DFT results

## Co₃NP (space group #63)
PBEsol results
ΔEf: -0.33 eV/atom

## C₇H₆N₄Te (space group #2)
MS-PBEl results
remark: doubtful: it includes the strain energy of another functional's geometry
ΔEf: 0.16 eV/atom

## LiZrIrSi (space group F-43m)
WC results
ΔEf: -0.84 eV/atom

## rock-salt neptunium monophosphide
PBEsol results
ΔEf: -0.68 eV/atom

## CaSnCl6 (space group P312)
r2SCAN results
ΔEf: -1.70 eV/atom

## Rb₆OSe₂ (space group #164)
r2SCAN results
ΔEf: -1.21 eV/atom

## Ta₂IrAl₃ (space group #194)
r2SCAN-L results
ΔEf: -0.62 eV/atom

## Ni3CuAl6 (space group P3m1)
SOGGA results
ΔEf: -0.51 eV/atom